Calculated properties

Task: estimate the r2SCAN result for O3 W1 (space group P-421m) (remark: signs depend on the cell's orientation).
Answer: second-harmonic coefficient (d14) -0.44 pm/V